{"formula": "α-cristobalite SiO2(101) surface with 4.9 single silanol groups per nm²", "case": "surface O atom (bonded to Si, and to Si of the adsorbate; 0.1 Å above the adsorbate-free surface's top heavy atom) beside the adsorbed product of the step O-SiMe2(NMe2)* → O-SiHMe2* + MeN=CH2 (earlier: SiMe2(NMe2)2 binds at O-H and loses NMe2 as HNMe2), surface coverage 0.61 nm⁻²", "xc": "HSE06 ΔSCF on r2SCAN+rVV10 geometries", "remark": "its lab check passed, but had no case like this; the product may have lower forms", "core-level O 1s binding energy (from the vacuum level of the adsorbate-free surface, calibrated to one measured line) [eV]": 537.54, "core-level O 1s binding-energy shift (relative to the substrate's own line) [eV]": -0.41}
{"formula": "hydroxylated monoclinic HfO2(-111) surface (2.3 terminal OH/nm², 2.3 bridging OH/nm²)", "case": "surface O atom (bonded to H and 2 Hf, and to Mo of the adsorbate; donating an H bond to O; 0.5 Å below the adsorbate-free surface's top heavy atom) beside the adsorbed product of the step Mo(CO)6 → Mo(CO)5* + CO, surface coverage 0.76 nm⁻²", "xc": "HSE06 ΔSCF on r2SCAN+rVV10 geometries", "remark": "its lab check passed, but had no case like this; the product may have lower forms", "core-level O 1s binding energy (from the vacuum level of the adsorbate-free surface, calibrated to one measured line) [eV]": 536.50, "core-level O 1s binding-energy shift (relative to the substrate's own line) [eV]": 1.31}